transition-state theory on r2SCAN+rVV10 gives a single Ru adatom at a close-packed step on vicinal Cu(100) (remark: this method missed its lab check on barriers; the adatom is metastable, as it's lower once it enters or rearranges the surface) an edge-diffusion jump rate per path along the base of the step at 25 °C of 310000 s⁻¹, an edge-diffusion jump rate per path along the base of the step at 100 °C of 8e+06 s⁻¹, an edge-diffusion jump rate per path along the base of the step at 250 °C of 3.2e+08 s⁻¹ and an edge-diffusion jump rate per path along the base of the step at 400 °C of 2.5e+09 s⁻¹.

transition-state theory on PBEsol predicts that a single Rh adatom at an Sb-substituted B-type step of Rh(111), with every second edge atom replaced by Sb (remark: the same calculation in r2SCAN+rVV10 missed its lab check on barriers; the adatom is metastable, as it's lower once it enters or rearranges the surface; the added element's arrangement is assumed) has an edge-diffusion jump rate per path along the base of the step at 25 °C of 9.9 s⁻¹, an edge-diffusion jump rate per path along the base of the step at 100 °C of 1800 s⁻¹, an edge-diffusion jump rate per path along the base of the step at 250 °C of 690000 s⁻¹ and an edge-diffusion jump rate per path along the base of the step at 400 °C of 1.8e+07 s⁻¹.

transition-state theory on r2SCAN+rVV10 predicts that a single Ir adatom at an A step (with a square microfacet), with Al in every second site of its edge, of Ir(111) (remark: this method missed its lab check on barriers; the adatom is metastable, as it's lower once it enters or rearranges the surface; the added element's arrangement is assumed) has an edge-diffusion jump rate per path along the base of the step at 25 °C of 7.1e-10 s⁻¹, an edge-diffusion jump rate per path along the base of the step at 100 °C of 1.5e-05 s⁻¹, an edge-diffusion jump rate per path along the base of the step at 250 °C of 1.3 s⁻¹ and an edge-diffusion jump rate per path along the base of the step at 400 °C of 730 s⁻¹.